Calculated properties

When Pt(CH₃)₂(cod)(g) + SiH(CH₃)₃(g) → PtH(CH₃)(cod)(g) + Si(CH₃)₄(g) (cod: 1,5-cyclooctadiene) is calculated with ωB97X-D3(BJ), the length of the first reactant's platinum–carbon bond undergoing reaction is 2.06 Å, the Mayer bond order in reactant 1 of the Pt–C bond involved in the reaction is 0.93, the Pt partial charge in the first reactant (Hirshfeld scheme) is 0.36 e, the d(Si–H) of the reacting bond in the second reactant is 1.49 Å, the Si–H Mayer bond order in the second reactant (reacting bond) is 0.94 and the Hirshfeld charge on Si in the second reactant is 0.36 e.